Calculated properties

orthorhombic Y3Ag2Sn (No. 65) was studied in DFT-r2SCAN, where its mean Bader charge (Y) equals 1.56 e, its mean Bader charge (Ag) equals -1.48 e and its mean Bader charge (Sn) equals -1.73 e. Cs3GaTe3 (C2/m) was studied in r²SCAN+rVV10, where its nearest neighbours (Ga–Te) equals 2.60 Å and its nearest neighbours (Cs–Te) equals 3.70 Å. Within DFT-r2SCAN, orthorhombic SrMg5In7 (No. 44) is found to have a resistivity times mean free path along worst axis of 17.9 ×10⁻¹⁶ Ω m². Within r²SCAN+rVV10, Cs3ThNp2Se6 (C2/m) is found to have a states at the Fermi level per eV per atom of its element (Th 6d) of 0.76, a states at the Fermi level per eV per atom of its element (Th 5f) of 0.25, a states at the Fermi level per eV per atom of its element (Np 6d) of 0.73, a states at the Fermi level per eV per atom of its element (Np 5f) of 0.21 and a states at the Fermi level per eV per atom of its element (Se 4p) of 0.049. orthorhombic Y3Pd3InAl2 (No. 38) was studied in DFT-r2SCAN, where its reflectance (450 nm) equals 47 %, its reflectance (550 nm) equals 48 %, its reflectance (633 nm) equals 49 % and its reflectance (650 nm) equals 50 %. Within DFT-r2SCAN, KBaBiPoO6 (P21/m) is found to have an electrons per atom (filled shells, K 3p) of 6.0, a band centre from the Fermi level (filled shells, K 3p) of -12.94 eV, an electrons per atom (filled shells, Ba 5p) of 5.9, a band centre from the Fermi level (filled shells, Ba 5p) of -11.49 eV, an electrons per atom (filled shells, Bi 6s) of 1.6 and a band centre from the Fermi level (filled shells, Bi 6s) of -8.17 eV. Within DFT-r2SCAN, Ag14ZnSb (Amm2) is found to have a nearest neighbours (Ag–Ag) of 2.87 Å, a nearest neighbours (Ag–Zn) of 2.88 Å and a nearest neighbours (Ag–Sb) of 2.92 Å. Within r²SCAN+rVV10, monoclinic Se2S (No. 5) is found to have a nearest neighbours (Se–S) of 2.24 Å.